Computed values

bare Ge(100), with buckled dimers (p(2×2)), reaction GeCl4 → GeCl3* + Cl*, 1.28 nm² cell / r2SCAN+rVV10 / Ge-Ge separation at the saddle point (bond formed in the reaction): 3.33 Å / dTS(Cl–Ge) of the bond formed in the reaction: 2.65 Å / Ge–Cl separation at the saddle point for the bond that breaks: 2.21 Å / lower bound on the saddle-point imaginary frequency: 81 cm⁻¹ / zero-point energy correction to the transition-state energy relative to the separated reactants: 0.00 eV